Simulation summary

detailed balance with unit sticking on RPBE//rev-vdW-DF2 run on adsorbed HF on the Al/Cu-terminated (001) facet of the η2 phase of CuAl (lattice parameters a > c > b) (remark: the same calculation in rev-vdW-DF2 missed its lab check on binding energies) finished: log₁₀ of the desorption rate coefficient in s⁻¹ at 200 °C = 13.4, log₁₀ of the desorption rate coefficient in s⁻¹ at 300 °C = 13.6, log₁₀ of the desorption rate coefficient in s⁻¹ at 400 °C = 13.8
detailed balance with unit sticking on r²SCAN+rVV10//rev-vdW-DF2 run on AlFI₂ surface species on a NiAl(100) slab with aluminum termination (remark: the same calculation in rev-vdW-DF2 missed its lab check on binding energies) finished: log₁₀ of the desorption rate coefficient in s⁻¹ at 200 °C = -15.7, log₁₀ of the desorption rate coefficient in s⁻¹ at 300 °C = -10.0, log₁₀ of the desorption rate coefficient in s⁻¹ at 400 °C = -6.1
detailed balance with unit sticking on r²SCAN+rVV10//rev-vdW-DF2 run on SiF₂I₂ on the Ni/Si-terminated NiSi(010) surface (b < a < c setting) (remark: the same calculation in rev-vdW-DF2 missed its lab check on binding energies) finished: log₁₀ of the desorption rate coefficient in s⁻¹ at 200 °C = 10.2, log₁₀ of the desorption rate coefficient in s⁻¹ at 300 °C = 11.3, log₁₀ of the desorption rate coefficient in s⁻¹ at 400 °C = 12.0
detailed balance with unit sticking on r²SCAN+rVV10//rev-vdW-DF2 run on CH3F adsorbed on Co/Si-terminated CoSi2(110) (remark: the same calculation in rev-vdW-DF2 missed its lab check on binding energies) finished: log₁₀ of the desorption rate coefficient in s⁻¹ at 200 °C = 11.0, log₁₀ of the desorption rate coefficient in s⁻¹ at 300 °C = 11.5, log₁₀ of the desorption rate coefficient in s⁻¹ at 400 °C = 11.8
detailed balance with unit sticking on rev-vdW-DF2 run on BF₃ on Rh(100) (remark: this method missed its lab check on binding energies) finished: log₁₀ of the desorption rate coefficient in s⁻¹ at 200 °C = 12.8, log₁₀ of the desorption rate coefficient in s⁻¹ at 300 °C = 13.0, log₁₀ of the desorption rate coefficient in s⁻¹ at 400 °C = 13.1
detailed balance with unit sticking on rev-vdW-DF2 run on Ru(EtCp)2 adsorbed on Al/Ru-terminated RuAl(110) (remark: this method missed its lab check on binding energies) finished: log₁₀ of the desorption rate coefficient in s⁻¹ at 200 °C = 4.1, log₁₀ of the desorption rate coefficient in s⁻¹ at 300 °C = 6.5, log₁₀ of the desorption rate coefficient in s⁻¹ at 400 °C = 8.2
detailed balance with unit sticking on optB88-vdW//rev-vdW-DF2 run on CH₃CHCHC(CH₃)O on θ-CuAl₂(101), Al/Cu termination (remark: the same calculation in rev-vdW-DF2 missed its lab check on binding energies) finished: log₁₀ of the desorption rate coefficient in s⁻¹ at 200 °C = -0.4, log₁₀ of the desorption rate coefficient in s⁻¹ at 300 °C = 2.9, log₁₀ of the desorption rate coefficient in s⁻¹ at 400 °C = 5.2
detailed balance with unit sticking on rev-vdW-DF2 run on Ni(tmeda)Cl2 adsorbed on Al-terminated Ni2Al3(10-11), tmeda: tetramethylethylenediamine (remark: this method missed its lab check on binding energies) finished: log₁₀ of the desorption rate coefficient in s⁻¹ at 200 °C = -34.3, log₁₀ of the desorption rate coefficient in s⁻¹ at 300 °C = -25.3, log₁₀ of the desorption rate coefficient in s⁻¹ at 400 °C = -19.0
detailed balance with unit sticking on rev-vdW-DF2 run on PtF₆ on Pt(111) (remark: this method missed its lab check on binding energies) finished: log₁₀ of the desorption rate coefficient in s⁻¹ at 200 °C = -16.8, log₁₀ of the desorption rate coefficient in s⁻¹ at 300 °C = -11.0, log₁₀ of the desorption rate coefficient in s⁻¹ at 400 °C = -6.9
detailed balance with unit sticking on optB88-vdW//rev-vdW-DF2 run on NO on Ir(100) (remark: the same calculation in rev-vdW-DF2 missed its lab check on binding energies) finished: log₁₀ of the desorption rate coefficient in s⁻¹ at 200 °C = -9.8, log₁₀ of the desorption rate coefficient in s⁻¹ at 300 °C = -5.2, log₁₀ of the desorption rate coefficient in s⁻¹ at 400 °C = -2.0